| formula | symmetry | system | theory | remark | result |
|---|---|---|---|---|---|
| MgCuIn | F-43m | - | DFT (PBEsol) | - | mean density of states in a window of roughly ±0.2 eV centred on E_F 0.394 states/eV per atom; Fermi velocity averaged over the Fermi surface 10.80 10⁵ m/s; Hill-averaged shear modulus G_H 26.58 GPa; Hill-averaged Young's modulus 70.08 GPa; stiffness matrix element C11 104.2 GPa; stiffness matrix element C12 44.34 GPa |
| TiRuIrGa | F-43m | - | rSCAN | - | mean density of states in a window of roughly ±0.2 eV centred on E_F 0.081 states/eV per atom |
| Pt2Mo-type MoNi2 | Immm | - | HISS | - | mean density of states in a window of roughly ±0.2 eV centred on E_F 0.430 states/eV per atom; Fermi velocity averaged over the Fermi surface 6.297 10⁵ m/s |
| LuAgO | P4/nmm | - | PBEsol+U | - | mean density of states in a window of roughly ±0.2 eV centred on E_F 0.178 states/eV per atom |
| IrNiSi | P42/mmc | - | r2SCAN+rVV10 | - | mean density of states in a window of roughly ±0.2 eV centred on E_F 0.413 states/eV per atom; free-carrier plasma energy averaged over all directions 6.204 eV; intraband plasma energy for polarisation parallel to the basal plane 6.531 eV; ħω_p,c 5.491 eV; orientation-averaged ρλ product 10.35 10⁻¹⁶ Ω m²; basal-plane ρλ 9.528 10⁻¹⁶ Ω m² |
| V4ZnCuC2 | P-6m2 | - | hybrid DFT (HSE06) | - | mean density of states in a window of roughly ±0.2 eV centred on E_F 0.579 states/eV per atom |
| Fe7Al2 | P-3m1 | at 3 gigapascals | DFT (PBEsol) | - | mean density of states in a window of roughly ±0.2 eV centred on E_F 0.906 states/eV per atom; spin polarization P close to the Fermi level -13.90 %; max. atomic spin moment m_s 2.267 μB |
| Zr2TiTe6 | C2/m | - | hybrid DFT (HSE06) | - | mean density of states in a window of roughly ±0.2 eV centred on E_F 0.192 states/eV per atom |
| Nb6GePt | Pm-3 | - | DFT (LDA) | doubtful: the average over energy may be far from the value at the Fermi level itself, and can even change the other way | mean density of states in a window of roughly ±0.2 eV centred on E_F 1.533 states/eV per atom |
| InAl3N3As | Pm | - | LAK | - | mean density of states in a window of roughly ±0.2 eV centred on E_F 0.032 states/eV per atom |
| ZnCuSi | F-43m | - | SCAN+rVV10 | - | mean density of states in a window of roughly ±0.2 eV centred on E_F 0.282 states/eV per atom; Fermi velocity averaged over the Fermi surface 11.10 10⁵ m/s |
| Ti2Te | P63/mmc | - | SCAN | - | mean density of states in a window of roughly ±0.2 eV centred on E_F 0.664 states/eV per atom |
| Nb6InSn | Pm-3 | - | OFR2 | - | mean density of states in a window of roughly ±0.2 eV centred on E_F 1.528 states/eV per atom |
| Ba-I | - | -1.5% biaxial strain parallel to (001) | HSEsol | - | mean density of states in a window of roughly ±0.2 eV centred on E_F 1.057 states/eV per atom; Fermi velocity averaged over the Fermi surface 4.416 10⁵ m/s; elastic strain energy 0.868 meV/atom; mean in-plane stress σ_∥ (positive = tensile) -0.159 GPa |
| Mn2Co3Al | Cmmm | - | HISS | doubtful: the cell isn't fully relaxed | mean density of states in a window of roughly ±0.2 eV centred on E_F 0.273 states/eV per atom; spin polarization P close to the Fermi level -8.49 %; max. atomic spin moment m_s 4.239 μB |
| Ge3Si2C | I-4m2 | -0.5% biaxial strain parallel to (001) | PBEsol+D3(BJ) | - | mean density of states in a window of roughly ±0.2 eV centred on E_F 0.049 states/eV per atom |